Simulation summary

At the r²SCAN+rVV10 level, the reaction Hf(NMe2)4 → Hf(NMe2)3* + NMe2* (dissociative adsorption) on bare AlN(10-10) (0.93 nm² cell) (remark: this method missed its lab check on barriers; a barrierless path may exist; a higher saddle may lie on the way; a lower path may exist; crowded by its periodic images; the saddle covers only a later part of the step; the saddle covers only part of the step) shows a reverse barrier of 0.20 eV.
At the r²SCAN+rVV10 level, the etch step (*N)(*O)2SiF + HF(g) + NH3(g) → (*N)(*O)SiF2 + *OH + NH3(g) (HF breaking the Si-O back bond, with NH3 as the proton's relay) on amorphous Si2N2O surface bearing 1.7 NH2 groups, 3.4 OH groups and 3.4 NH groups per square nanometer (at the reacting Si, whose initial neighbours F, O, O and N sit at 1.59, 1.62, 1.62 and 1.70 Å, with cleavage of the 1.62 Å bond, lateral cell area 1.18 nm²) (remark: this method missed its lab check on barriers; a higher saddle may lie on the way; its edge-sharing tetrahedra may be unusually reactive; one patch of a glass that a learned potential made; one site of one small amorphous model; the saddle covers only a later part of the step; the saddle covers only part of the step; the surface is metastable, as it has a lower form) shows an E(TS) − E(adsorbed products) of 0.31 eV.
At the RPBE//r²SCAN+rVV10 level, the reaction Hf(NMe2)4 → Hf(NMe2)3* + NMe2* (dissociative adsorption) on bare amorphous HfO2 (1.19 nm² cell) (remark: r2SCAN+rVV10 missed its lab check on barriers; a higher saddle may lie on the way; one patch of a glass that a learned potential made; the saddle covers only a later part of the step; the saddle covers only part of the step; the saddle may be that of another motion) shows a reverse barrier of 0.04 eV.
At the r²SCAN+rVV10 level, a Si dangling bond with three Si back-bonds in the near-interface region of Si(001) covered by Al2O3 (0.9 Å into the Si from interface 1, the upper (001) face of Si against Al2O3, total charge 0, reaction: Si-H + NH3 → Si-NH2 + H2) (remark: one path at one site in one model; an end point may not be fully relaxed; more than one step, with one saddle converged; not checked against measurements) shows a reverse barrier of 1.51 eV.
At the HSE06 level, a regular Al-O bond near the interface of Al2SiO5 on GaN(0001) (1.4 Å into the amorphous Al2SiO5 from interface 1, the Ga face, (0001), of GaN against Al2SiO5, total charge 0, reaction: among the atoms of Al-O + HF, a step that breaks O-H, O-Al, O-Al, Al-F, Al-O and Al-F and forms O-H, Al-O, Al-F and Al-O) (remark: one path at one site in one model; a more direct path may be much lower; an end point may not be fully relaxed; more than one step, with one saddle converged; the path dips below its end; not checked against measurements) shows a reverse barrier of 0.69 eV.
According to r²SCAN+rVV10, the etch step (*N)3Si(NH2) + HF(g) + NH3(g) → (*N)2SiF(NH2) + *NH + NH3(g) (HF breaking the Si-N back bond, with NH3 as the proton's relay) on a-Si3N4 surface model with 4.3 NH2 sites and 4.3 NH sites per nm² (initial d(Si-N) = 1.73, 1.73, 1.79, 1.79 Å at the reacting Si, 1.79 Å bond broken, cell area 1.16 nm²) (remark: this method missed its lab check on barriers; a higher saddle may lie on the way; a lower path may exist; its edge-sharing tetrahedra may be unusually reactive; one patch of a glass that a learned potential made; one site of one small amorphous model; other bonds change too; the product has a lower form; the saddle covers only a later part of the step; the saddle covers only part of the step; the surface is metastable, as it has a lower form) has a reverse energy barrier ΔE‡ relative to an intermediate of 0.65 eV.
According to HSE06, an O vacancy near the interface of SiO2 on Si-strained Si0.5Ge0.5(001) (2.0 Å into the amorphous SiO2 from interface 1, total charge +1, reaction: among the atoms of Si-H-Si, a step that breaks Si-H and forms Si-Si and O-H) (remark: one path at one site in one model; a more direct path may be much lower; the products have a lower arrangement; not checked against measurements) has a reverse barrier of 1.73 eV.
According to rev-vdW-DF2//r²SCAN+rVV10, the reaction Ru(EtCp)2 → C14H17Ru* + H* (dissociative adsorption) on Ir(111) surface, no adsorbates or surface termination groups (lateral cell area of 1.02 nm²) (remark: r2SCAN+rVV10 missed its lab check on barriers; a lower path may exist; other bonds change too; the product has a lower form) has a reverse barrier of 0.61 eV.
At the RPBE//r²SCAN+rVV10 level, the ligand transfer O* + SiF4 → O-SiF3* + F*, which hands F to a top Zr atom (originally bonded to 6 O) on unmodified (-111) face of monoclinic-phase ZrO2 (A = 1.33 nm² per surface cell) (remark: not checked against measurements; a higher saddle may lie on the way; the saddle covers only a later part of the step; the saddle covers only part of the step) shows a reverse barrier of 0.30 eV.
At the r2SCAN level, a Si dangling bond (backed by two Si and one O) near the interface of HfSiO4 on Si(001) (0.7 Å into the Si from interface 1, the upper (001) face of Si against HfSiO4, total charge +1, reaction: Si-H + H on an anion → bare Si + H2) (remark: one path at one site in one model; the same calculation in HSE06 missed its lab check) shows a reverse barrier of 0.13 eV.
According to RPBE, a Si dangling bond (backed by two Si and one O) near the interface of HfO2 on Si(001) (0.4 Å into the Si from interface 1, the upper (001) face of Si against HfO2, total charge 0, reaction: Si• + HCl → Si-Cl + H) (remark: one path at one site in one model; the released atom ends up bonded, not free; a doubtful saddle; no saddle lies above both ends; more than one step, with one saddle converged; the path dips below its end; the products have a lower arrangement; not checked against measurements) has a reverse barrier of 0.67 eV.
At the HSE06-D3(BJ)//r²SCAN+rVV10 level, the reaction O-H* + SiCl4 → O-SiCl3* + HCl (first ligand exchange) on hydroxylated bixbyite In2O3(111), with 3.4 bridging OH per nm² (1.78 nm² cell) (remark: r2SCAN+rVV10 missed its lab check on barriers; a barrierless path may exist; a higher saddle may lie on the way; the saddle covers only a later part of the step; the saddle covers only part of the step) shows an E(TS) − E(adsorbed products) of 0.01 eV.
According to r²SCAN+rVV10, the etch step (*Ge)SiHCl2 + H(g) → *Ge• + SiH2Cl2(g) (H• breaking the last Si-Ge back bond, from the Si side) on Ge(111) with one H on each top Ge atom (A = 1.25 nm² per surface cell) (remark: this method missed its lab check on barriers; any barrier to the etchant's arrival is left out; its electronic state is in doubt; semilocal DFT tends to lower or remove radicals' barriers; the saddle covers only a later part of the step; the saddle covers only part of the step) has a reverse reaction barrier with the products still adsorbed of 0.50 eV.
At the RPBE//r²SCAN+rVV10 level, the reaction BH2* + H* → BH* + H2(g) (elimination from an adsorbed fragment; the group's H leaves with the other site's H) at two neighbouring atoms of a step's edge (Si-BH2 and Si-H) on H-covered Si(001)-(2×1) with unrebonded SB step edges, apart from the reacting sites (lateral cell area of 4.73 nm²) (remark: not checked against measurements; a spin crossing wasn't calculated; other bonds change too; the path's product lies well above the lowest) shows a reverse activation barrier measured from the adsorbed final state of 0.20 eV.
According to HISS, an O vacancy near the interface of HfO2 on GaN(0001) (3.0 Å into the amorphous HfO2 from interface 1, the Ga face, (0001), of GaN against HfO2, total charge +1, reaction: H in the O vacancy → the vacancy + H on a nearby anion) (remark: one path at one site in one model; the products have a lower arrangement; not checked against measurements) has a reverse barrier of 0.44 eV and an energy of reaction (final minus initial state) of 2.74 eV.
At the r²SCAN+rVV10 level, the etch step *Ga + *PH2 + HBr(g) → *Ga-Br + PH3(g) (HBr turning PH2 into PH3; once the site has reacted with 2 HBr) on GaP(110) at zero adsorbate coverage (A = 1.25 nm² per surface cell) (remark: not checked against measurements; a higher saddle may lie on the way; the saddle covers only a later part of the step; the saddle covers only part of the step) shows a reverse reaction barrier with the products still adsorbed of 0.71 eV.
At the RPBE//r²SCAN+rVV10 level, the etch step *GaCl + *N + HF(g) + HF(g) → *GaCl-F + *N-H + HF(g), where F is shared with Ga and Ga (HF splitting its H-F bond over GaCl and N, with a second HF as the proton's relay) on GaN(0001), with three Cl for every four top Ga atoms (at a site where one N atom starts bonded to Ga at 1.93, Ga at 1.94, Ga at 1.95, Ga at 1.98 Å, 1.05 nm² cell) (remark: not checked against measurements; a higher saddle may lie on the way; other bonds change too; the polar slab has an unscreened field; the product isn't quite the equation's; the saddle covers only a later part of the step; the saddle covers only part of the step) shows an Ea,reverse relative to an intermediate of 0.78 eV.
At the HISS level, a Ga dangling bond back-bonded to three N atoms near the interface of SiO2 on the polar faces of Al0.25Ga0.75N (0.6 Å into the Al0.25Ga0.75N from interface 1, the metal face, (0001), of Al0.25Ga0.75N against SiO2, total charge 0, reaction: among the atoms of Ga-H + HCl, a step that breaks Ga-O, Ga-H and Cl-H and forms Al-Cl and H-H) (remark: one path at one site in one model; a more direct path may be much lower; an end point may not be fully relaxed; may include a change elsewhere in the stack; more than one step, with one saddle converged; the path dips below its end; not checked against measurements) shows a reverse barrier of 1.53 eV.
At the HSE06 level, an O vacancy near the interface of amorphous SiO2 on β-Ga2O3(-201) (5.1 Å into the amorphous SiO2 from interface 1, total charge +1, reaction: Si-H-Si → Si-Si + H on a nearby anion) (remark: one path at one site in one model; the products have a lower arrangement; not checked against measurements) shows a reverse barrier of 1.71 eV and an energy of reaction (final minus initial state) of 0.67 eV.
According to r2SCAN, an O vacancy near the interface of HfO2/SiO2 on Si0.75Ge0.25(001) strained to Si (2.6 Å into the amorphous SiO2 from interface 1, the upper (001) face of Si0.75Ge0.25 against SiO2, total charge 0, reaction: among the atoms of Si-Si + HF, a step that breaks F-H and forms Hf-O, O-Hf, Si-H and Si-F) (remark: one path at one site in one model; a more direct path may be much lower; not checked against measurements) has a reverse barrier of 4.46 eV.
At the HSE06-D3(BJ)//r²SCAN+rVV10 with a CCSD(T) cluster correction level, the etch step (*O)SiF3 + HF(g) + HF(g) → *OH + HF(g) + SiF4(g) (HF breaking the last Si-O back bond, with a second HF as the proton's relay; once the site has reacted with 2 HF) on α-quartz SiO2(10-10) surface with 7.6 vicinal Si-OH groups per nm² (1.31 nm² slab model) (remark: r2SCAN+rVV10 missed its lab check on barriers; a higher saddle may lie on the way; the saddle covers only a later part of the step; the saddle covers only part of the step) shows an E(TS) − E(adsorbed products) of 1.43 eV.
At the r²SCAN+rVV10 level, the etch step *RuI + *I → RuI2(g) (the Ru is an adatom, and takes I from the terrace) on Ru(0001) bearing 1.0 terrace I per nm² (A = 1.01 nm² per surface cell) (remark: not checked against measurements) shows a reverse reaction barrier with the products still adsorbed of 0.03 eV.
According to ωB97M-V//r²SCAN+rVV10, the reaction OH* + MeSO3H → O3SMe* + H2O (surface group's replacement) on hydroxylated anatase TiO2(001) (4.7 terminal OH nm⁻²) (lateral cell area of 1.28 nm²) (remark: not checked against measurements; a higher saddle may lie on the way; the saddle covers only a later part of the step; the saddle covers only part of the step) has a reverse activation barrier measured from the adsorbed final state of 0.09 eV.
According to rev-vdW-DF2//r²SCAN+rVV10, the reaction Si2H6(g) → SiH3* + SiH3* (dissociative adsorption; SiH3 goes to the P atom and SiH3 to the In atom) at the two atoms of one dimer (bare In and bare P) on bare InP(001)(2×4) mixed-dimer surface (lateral cell area of 2.77 nm²) (remark: r2SCAN+rVV10 missed its lab check on barriers; the path's product lies well above the lowest) has a reverse barrier of 0.68 eV.